{"compound": "Cr2NiSn3", "space_group": "Cmmm, no. 65", "method": "BEEF-vdW", "density of states within about 0.2 eV of the Fermi level [states/eV per atom]": 0.587, "largest spin moment on one atom [μB]": 2.792}
{"compound": "AuInNi", "space_group": "Imma, no. 74", "system": "ε_[010] = +0.8%, uniaxial", "method": "MS-B86bl", "density of states within about 0.2 eV of the Fermi level [states/eV per atom]": 0.458}